DFT results

rhombohedral ordered Sc0.5In0.5N [No. 166] by PET-MAD-S 1.6+D3(BJ) (machine-learned potential) => shear modulus (Hill average) 119.5 GPa, Young's modulus (Hill average) 299.0 GPa, elastic constant C11 396.4 GPa, elastic constant C12 113.3 GPa, elastic constant C13 100.6 GPa, elastic constant C33 384.4 GPa
B2 FeCo [Pm-3m] by DFT-LDA => density of states within about 0.2 eV of the Fermi level 0.865 states/eV per atom, mean Fermi velocity 3.300 10⁵ m/s, spin polarisation near the Fermi level -63.21 %, largest spin moment on one atom 2.585 μB [lab value: ordered moment = 3 μB (B2, for Fe, ordered alloy, approximate value, polarised neutron diffraction)]
tetragonal BaPbTi2O6 [No. 107], +0.8% biaxial strain parallel to (001) by GGA-PBEsol => lattice constant a 5.598 Å, lattice constant c 8.120 Å, density 7.000 g/cm³, mean distance to the nearest neighbour 2.050 Å, shortest distance from Ba to its first shell of neighbours 2.755 Å, longest distance from Ba to its first shell of neighbours 2.921 Å
rhombohedral LaGaAl2O6 [No. 146] by MACE-MPA-0+D3(BJ) (machine-learned potential) => elastic constant C44 67.40 GPa, Poisson's ratio (Hill average) 0.302, longitudinal speed of sound in a polycrystal 7.330 km/s, transverse speed of sound in a polycrystal 3.902 km/s, elastic Debye temperature 593.0 K